At the GGA-PBEsol level, Co substituting for Pd in Rb2PdCl4F2 in C2/m (1 in 4) shows a net spin moment of the cell of 1 μB and a largest spin moment on one atom of 0.831 μB.

According to vdW-DF2, a (010) slab of BaSiTe<sub>3</sub> in P-1 (7.7 Å thick layer) has an ionization energy of 5.35 eV.

According to PET-OMat-S (machine-learned potential), a (11-20) slab of Hf<sub>3</sub>NbC<sub>2</sub>Si<sub>2</sub> in P3m1 (4.8 Å thick layer) has a surface energy of 2.08 J/m².

According to MS1, Zn<sub>2</sub>GeSiAs<sub>4</sub> in P1 (remark: doubtful: it includes the strain energy of another functional's geometry) has a formation energy of -0.13 eV per atom.

At the PET-OMAD-S (machine-learned potential) level, the Pt-Ag compound PtAg in R-3m shows a volume of 15.6 Å³ per atom.

At the HISS level, a neutral Sn-on-Au antisite in Pd2AuSn4 in R-3m (28-atom cell) shows a density of states within about 0.4 eV of the Fermi level of 0.287 states/eV per atom.

At the r2SCAN meta-GGA level, the (11-20) surface of CsNiBr3 in P63/mmc (7.4 Å film) shows a surface energy of 0.17 J/m².

According to DFT-LDA, P<sub>N</sub> (site 2 of 2) in zirconium indium nitride Zr<sub>4</sub>InN<sub>3</sub> in P6<sub>3</sub>/mmc (1 of 18 replaced) has a density of states within about 0.4 eV of the Fermi level of 0.294 states/eV per atom.

At the r2SCAN meta-GGA level, neutral v<sub>Fe</sub> in Ta-Mo-Fe compound Ta<sub>5</sub>Mo<sub>4</sub>Fe in P4/mmm (40-site supercell) (remark: doubtful) shows a net spin moment of the cell of 1.59 μB.

At the PBEsol+DMFT level, Au<sub>Co</sub> in Co-Ni-Al compound CoNi<sub>3</sub>Al<sub>4</sub> in P4/mmm (1 of 8 replaced) shows a largest lasting moment of a d shell in the paramagnet of 0.426 μB and a largest instantaneous moment of a d shell of 1.366 μB.

At the HSEsol level, a (001) slab of Ti<sub>6</sub>C<sub>2</sub>O in P4<sub>2</sub>/mnm (4.6 Å thick layer) shows a density of states within about 0.2 eV of the Fermi level of 0.736 states/eV per atom.

At the r2SCAN+rVV10 level, the radium iridium nickel oxide Ra<sub>2</sub>IrNiO<sub>6</sub> in Fm-3m shows a largest spin moment on one atom of 1.755 μB.